We ran DFT-HSE06 on K2HfWO6 [No. 225] and found that its calculated least direct gap is 3.43 eV, its calculated band gap with spin-orbit coupling is 3.29 eV and its calculated least direct gap with spin-orbit coupling is 3.29 eV.

We ran DFT-HSE06 on RbGeIBr2 [No. 11] and found that its calculated least direct gap is 3.44 eV, its calculated band gap with spin-orbit coupling is 3.24 eV and its calculated least direct gap with spin-orbit coupling is 3.33 eV.